When the transfer of one hydrogen atom from CH3CH2I* to the surface, leaving CH2CH2I*, on Mo(110) initially covered with 2.3 EtCp groups/nm² (A = 1.75 nm²) is calculated with harmonic transition-state theory on RPBE//rev-vdW-DF2 (remark: the path may rise further; only an estimate, as no saddle converged; may be too fast, as any rise to the separated fragments isn't counted; a reactant or product has no intact minimum; further bonds break past the saddle; the reactant is unbound in this method, so this means little), the log10 kf(200 °C) in s⁻¹ is 6.7, the log10 kf(300 °C) in s⁻¹ is 7.6 and the log10 kf(400 °C) in s⁻¹ is 8.3.
We ran harmonic transition-state theory on rev-vdW-DF2 on the reaction chd* → cyclo[CH2CHCHCHCHCH]* + H* on Rh(111) precovered with 1.9 acac per nm² (1.57 nm² cell, acac: acetylacetonate, chd: 1,3-cyclohexadiene) (remark: this method missed its lab check on clean surfaces' barriers; any barrier to entering the layer is left out; may be too fast, as any rise to the separated fragments isn't counted) and found that its log10 of the reactive uptake coefficient at 300 °C, excluding site blocking by the layer is 0.0.
We ran B3LYP-D4/C-PCM on the aqueous oxidation of the Ge-H bond of GeH(SiH3)2-H (a cluster model of SiGe) by H2SO5 (3 further explicit waters, etchant at 1 mol/L, its parts already together, one-step oxidation) (remark: this method missed its lab check; B3LYP-D4 and ωB97M-V disagree, so the saddle may be misplaced; ωB97M-V's barriers for Ge and SiGe are far above those from measured etch rates) and found that its ΔG at 25 °C from the lower to the upper of the two points defining the ωB97M-V barrier is 92.5 kJ mol⁻¹.
When an O atom (bonded to 4 Zn; 2.88 Å from the defect) at interstitial H (charge +1; as a hydroxyl; nearest metals Zn at 2.4 Å, Zn at 2.4 Å, Zn at 2.6 Å, In at 2.6 Å and In at 2.9 Å) in amorphous In-Zn oxide (In:Zn = 1:3) is calculated with HSE06 on r²SCAN geometries (remark: such values missed their lab check; a learned potential made the glass), the ¹⁷O quadrupole coupling constant (C_Q) is 2.76 MHz.
When the reaction IrCp(CO)2(g) + 9/5 N2H4(g) → Ir(s) + 18/5 HCN(g) + 2 CO(g) + 3/2 H2(g) + 7/5 CH4(g) is calculated with optB88-vdW//rev-vdW-DF2 (remark: this method missed its lab check, putting depositions too far uphill), the electronic energy of reaction is 2.90 eV, the thermodynamic driving force as ΔG of reaction at 200 °C, each gas at 1 bar is -1.90 eV, the thermodynamic driving force as ΔG of reaction at 300 °C, each gas at 1 bar is -2.73 eV and the thermodynamic driving force as ΔG of reaction at 400 °C, each gas at 1 bar is -3.56 eV.
When the aqueous cleavage of the Si-Si bond of SiH2-Si on an edge of a ten-atom cage cut from silicon and capped with H, as on a (100) face (a cluster model of silicon) by NH2O⁻ (3 further explicit waters, etchant at 1 mol/L, associative path) is calculated with r²SCAN-D4/SMD//B3LYP-D4 (remark: this method missed its lab check), the fourth transition-state free energy with respect to infinitely separated reactants (hydrogen transfer, 25 °C) is 48.0 kJ mol⁻¹ and the relative Gibbs energy of the post-reaction complex (25 °C, separated reactants as zero) is -36.5 kJ mol⁻¹.
We ran HISS + one-dimensional multiphonon theory with HSE06 coupling on an Al–C defect pair (AlSi–CSi) in alpha-quartz SiO2 (M_tot = 2 μ_B at q = +1, M_tot = 1 μ_B at q = 0) (remark: the carrier changes its orbital on the way; from an extrapolated curve; near or past the s-wave limit, so it only shows fast capture; such values missed their lab check badly, and real capture can be far faster) and found that its direct MPE hole capture cross section at 300 K (initial charge 0) is 1.7e-14 cm².
We ran HSE06-D3(BJ)//r²SCAN+rVV10 on the etch step CF4(g) → CF3 (on 1 Al and 1 O) + F (on 1 Al) (CF4 breaking its C-F bond) on clean a-Al2O3 surface (in-plane cell area of 1.11 nm²) (remark: one patch of a glass that a learned potential made) and found that its computed band gap of the thin slab before the reaction step, including surface states is 5.36 eV, its pre-reaction highest occupied energy level of the slab with respect to vacuum is -8.05 eV, its pre-reaction lowest unoccupied energy level of the slab with respect to vacuum is -2.69 eV, its computed transition-state bandgap of the thin slab with surface states is 3.23 eV and its computed thin-slab energy gap with the products still on the surface, taking surface states into account is 5.51 eV.